DFT results

hexagonal Al3 Ir1 (P6₃/mmc, no. 194), free-standing (0001) nanofilm (thickness 1.93 nm), 15 atomic layers, both faces Al-terminated and cut 1.32 Å above the next Al/Ir layer
functional: DFT (r2SCAN)
remark: not checked against measurements; magnetic here, unlike the bulk, perhaps spuriously
energy per atom relative to the bulk crystal at 0 K: 0.144 eV per atom
energy relative to bulk, normalised to the nominal surface area (T = 0 K): 1.46 J m⁻²

cubic tantalum carbide (Fm3̄m, no. 225), freestanding nanowire (growth direction [110], diameter 0.6 nm), 8 atoms per repeat, as Ta4C4
functional: RPBE on rescaled r2SCAN geometries
remark: not checked against measurements
energy per atom relative to the bulk crystal at 0 K: 1.342 eV per atom
energy relative to bulk, normalised to the nominal surface area (T = 0 K): 2.85 J m⁻²

tetragonal Al3 Ru2 (I4/mmm, no. 139), freestanding nanowire (growth direction [100], diameter 0.63 nm), 7 atoms per repeat, as Al4Ru3
functional: RPBE on rescaled r2SCAN geometries
remark: not checked against measurements
E − E_bulk per atom (0 K, μ of excess atoms set to that of metallic Ru): 1.223 eV per atom
surface energy per nominal area at 0 K (excess atoms referenced to Ru metal): 2.21 J m⁻²

cubic purple plague (Fm3̄m, no. 225), free-standing (110) nanofilm (thickness 2.34 nm), 11 atomic layers
functional: DFT (r2SCAN)
remark: not checked against measurements
energy per atom relative to the bulk crystal at 0 K: 0.129 eV per atom
energy relative to bulk, normalised to the nominal surface area (T = 0 K): 1.33 J m⁻²

cubic osmium monosilicide (Pm3̄m, no. 221), free-standing (110) nanofilm (thickness 0.42 nm), 2 atomic layers
functional: DFT (r2SCAN)
remark: not checked against measurements
energy per atom relative to the bulk crystal at 0 K: 0.821 eV per atom
energy relative to bulk, normalised to the nominal surface area (T = 0 K): 2.15 J m⁻²

trigonal ditantalum nitride (P3̄m1, no. 164), freestanding nanowire (growth direction [101̄0], diameter 0.82 nm), 21 atoms per repeat, as Ta14N7
functional: DFT (r2SCAN)
remark: not checked against measurements; magnetic here, unlike the bulk, perhaps spuriously
energy per atom relative to the bulk crystal at 0 K: 1.248 eV per atom
energy relative to bulk, normalised to the nominal surface area (T = 0 K): 3.06 J m⁻²

orthorhombic titanium disilicide (Fddd, no. 70), freestanding nanowire (growth direction [100], diameter 1.57 nm), with a the shortest axis and c the longest, 66 atoms per repeat, as Ti22Si44
functional: DFT (r2SCAN)
remark: not checked against measurements; partly reconstructed from the ideal cut
energy per atom relative to the bulk crystal at 0 K: 0.426 eV per atom
energy relative to bulk, normalised to the nominal surface area (T = 0 K): 1.91 J m⁻²

tetragonal Al3 Os2 (I4/mmm, no. 139), free-standing (110) nanofilm (thickness 2.2 nm), 10 atomic layers
functional: PBEsol on rescaled r2SCAN geometries
remark: not checked against measurements
energy per atom relative to the bulk crystal at 0 K: 0.185 eV per atom
energy relative to bulk, normalised to the nominal surface area (T = 0 K): 2.38 J m⁻²